Crystal & Symmetry & Case & Theory & Result \\
\hline
triclinic C$_{14}$H$_{18}$Cl$_{2}$N$_{6}$O$_{6}$ & P$\bar{1}$ & - & r2SCAN+rVV10 & average Bader volume per C atom 7.3 Å^3; average Bader volume per H atom 5.0 Å^3; average Bader volume per O atom 15.1 Å^3; average Bader volume per N atom 15.3 Å^3; average Bader volume per Cl atom 30.1 Å^3 \\
hexagonal Co$_{7}$P$_{4}$ & P$\bar{6}$m2 & - & DFT (r2SCAN) & shortest Co–P distance 2.14 Å \\
monoclinic Bi$_{3}$MnSe$_{6}$ & P2$_{1}$/m & - & r2SCAN+rVV10 & number of 6s electrons per bismuth atom in filled states 1.9; occupied Bi 6s band centre relative to E$_{F}$ -10.78 eV; number of 6p electrons per bismuth atom in filled states 2.3; number of 3d electrons per manganese atom in filled states 5.3; occupied Mn 3d band centre relative to E$_{F}$ -3.41 eV; number of 4p electrons per selenium atom in filled states 4.6 \\
monoclinic RbCeO(AsO$_{4}$) & C2/c & - & DFT (r2SCAN) & average Bader volume per Rb atom 25.2 Å^3; average Bader volume per Ce atom 16.4 Å^3; average Bader volume per As atom 8.1 Å^3; average Bader volume per O atom 17.4 Å^3 \\
orthorhombic Ag$_{3}$Au$_{2}$Zn$_{2}$ & Immm & - & DFT (r2SCAN) & resistivity × MFP, worst axis 11.2 ×10⁻¹⁶ Ω m² \\
orthorhombic CaCuAl & Pnma & - & DFT (r2SCAN) & average partial charge on calcium by Bader partitioning 1.32 e; average partial charge on copper by Bader partitioning -1.63 e; average partial charge on aluminum by Bader partitioning 0.31 e \\
Pd12Sn3Sb & P4/mmm & - & DFT (r2SCAN) & average partial charge on palladium by Bader partitioning -0.27 e; average partial charge on tin by Bader partitioning 0.86 e; average partial charge on antimony by Bader partitioning 0.65 e \\
tetragonal YMg$_{4}$ & I4/m & - & DFT (r2SCAN) & resistivity × MFP, worst axis 19.0 ×10⁻¹⁶ Ω m² \\
tetragonal CaY$_{3}$Pt$_{4}$ & I4/mmm & - & DFT (r2SCAN) & real part of the dielectric function at 633 nm -7.0; imaginary part of the dielectric function at 633 nm 13 \\
orthorhombic Sr$_{2}$AuNpS$_{5}$ & Cmc2$_{1}$ & 237Np Mössbauer spectrum & DFT (r2SCAN) & isomer shift at Np nuclei (NpAl$_{2}$ standard) -3 mm/s \\
monoclinic Rb$_{2}$SrCaCl$_{6}$ & P2$_{1}$/c & - & r2SCAN+rVV10 & formation energy -2.65 eV per atom \\
monoclinic AgUCl$_{6}$ & C2/m & - & r2SCAN+rVV10 & bulk-to-shear modulus ratio 2.17; longitudinal sound velocity 2.61 km s⁻¹; shear sound velocity 1.40 km s⁻¹; Debye sound velocity v$_{D}$ 1.56 km s⁻¹; Debye temp. 155 K; minimum lattice thermal conductivity κ$_{min}$ 0.33 W/m·K \\
trigonal Ta$_{10}$Ge$_{6}$B & P$\bar{3}$1m & - & DFT (r2SCAN) & shortest Ta–B distance 2.28 Å; shortest Ta–Ge distance 2.65 Å; Ta–Ta nearest-neighbor distance 2.65 Å \\
rhombohedral NdIrH$_{6}$ & R$\bar{3}$m & - & r2SCAN shifted to the HSE06 gap & refractive index perpendicular to the c axis at 589 nm 2.58; real part of the refractive index for E ∥ c at 589 nm 2.63 \\
orthorhombic PdZn$_{4}$ & Cmmm & - & DFT (r2SCAN) & volume per atom 14.2 Å3/atom \\
LaBeH5 & Imm2 & - & DFT (r2SCAN) & number of 5d electrons per lanthanum atom in filled states 1.7; occupied La 5d band centre relative to E$_{F}$ -5.62 eV; number of 4f electrons per lanthanum atom in filled states 0.3; occupied La 4f band centre relative to E$_{F}$ -3.49 eV; number of 1s electrons per hydrogen atom in filled states 1.1; occupied H 1s band centre relative to E$_{F}$ -5.50 eV \\